Task: estimate the r2SCAN ΔSCF on r2SCAN+rVV10 geometries result for an F atom (bonded to W) of intact adsorbed WF6 on structurally distorted (100)-oriented cubic TaN with a bare surface (adsorption density 0.65 nm⁻²) (remark: not checked against measurements; the thin slab distorts; the surface is metastable, as it has a lower form; a lower magnetic state wasn't used; the slab is probably too thin, so it may be 0.4 eV off; a bond of the surface opens).
Answer: core-level F 1s binding-energy shift (relative to F bonded to W in gaseous WF6, after adding the adsorbate-free surface's work function) -6.67 eV, initial-state part of the F 1s shift (relative to F bonded to W in gaseous WF6, after adding the adsorbate-free surface's work function) -4.40 eV and final-state (screening) part of the F 1s shift (relative to F bonded to W in gaseous WF6, after adding the adsorbate-free surface's work function) -2.27 eV

Q: What does PBEsol ΔSCF on r2SCAN geometries give for a silicon–fluorine defect pair (Si_Y–F_O) in cubic yttrium oxide (Ia-3, No. 206) (charge -2, on the Y site with 6 O at 2.25 to 2.33 Å, atom: F with 3 Y at 2.19 to 2.39 Å and 4 O at 2.69 to 2.76 Å, part of the defect) (remark: such values missed their lab check, which had only other elements)?
A: The core-level F 1s binding-energy shift (relative to F on O's site at charge +1) is -1.93 eV.

Task: estimate the PBEsol ΔSCF on r2SCAN+rVV10 geometries result for an F atom (bonded to N; one of 3 alike) of intact adsorbed NF3 on bare monoclinic HfO2(-111) (coverage 0.76 per nm²) (remark: not checked against measurements; at best metastable, as a reacted form is lower; less sure, as electrons probably drifted into a level that the hole pulls down).
Answer: core-level F 1s binding-energy shift (relative to F bonded to N in gaseous NF3) -1.00 eV

Q: What does PBEsol ΔSCF on r2SCAN geometries give for a fluorine–niobium defect pair (F_i–Nb_Zr) in monoclinic zirconia (charge 0, atom: F with 4 Zr at 2.15 to 2.74 Å and 7 O at 2.30 to 2.73 Å, part of the defect) (remark: such values missed their lab check, which had only other elements)?
A: The core-level F 1s binding-energy shift (relative to F on O's site at charge +1) is -1.86 eV.